Calculated properties

Mn2Ge in I4/mmm, Fe substituting for Mn (12-fold site), 5% Fe by DFT (r2SCAN) -> density of states within about 0.4 eV of the Fermi energy 0.662 states/eV per atom, spin polarisation near the Fermi level 1.21 %, M_tot per cell 50.98 μB, largest on-site spin moment 3.112 μB
Ti2IrRhNi2Al2 in P-4m2, No. 115 by DFT (r2SCAN) -> density of states within about 0.4 eV of the Fermi energy 0.757 states/eV per atom
Hf2PbC in P63/mmc, No. 194, N_C defect, 1 in 8 by optB88-vdW -> density of states within about 0.4 eV of the Fermi energy 0.387 states/eV per atom
IrW3O8 in Immm, No. 71 by DFT (r2SCAN) -> density of states within about 0.4 eV of the Fermi energy 0.467 states/eV per atom
CeLaO2 in R-3m, No. 166, Lu_La defect, 1 in 7 by DFT (r2SCAN) -> density of states within about 0.4 eV of the Fermi energy 1.087 states/eV per atom
InBi in P4/nmm, No. 129, Lu_In defect, 12.5% Lu by HSE12s -> density of states within about 0.4 eV of the Fermi energy 0.295 states/eV per atom
Ti2IrGe2 in C2/m by r2SCAN+D3(BJ)-ATM -> density of states within about 0.4 eV of the Fermi energy 0.579 states/eV per atom
Ba2Mg2Ga in P-1, Si substituting for Ga, 1 in 6 by DFT (PBEsol) -> density of states within about 0.4 eV of the Fermi energy 0.686 states/eV per atom
TaMoSe4 in C2/m, No. 12 by r2SCAN+D3(BJ) -> density of states within about 0.4 eV of the Fermi energy 0.492 states/eV per atom
MnO2 in Pnnm, neutral Mn vacancy, 24-atom cell by hybrid DFT (HSE06) -> density of states within about 0.4 eV of the Fermi energy 0.055 states/eV per atom, spin polarisation near the Fermi level -48.36 %, M_tot per cell 3 μB, largest on-site spin moment 2.631 μB
TaW3S2Se6 in P3m1, No. 156, neutral Ta_W defect (site 2 of 3), 36-atom cell by sX-LDA -> density of states within about 0.4 eV of the Fermi energy 0.268 states/eV per atom
Y4IrTe3 in Cmmm by DFT (r2SCAN) -> density of states within about 0.4 eV of the Fermi energy 0.616 states/eV per atom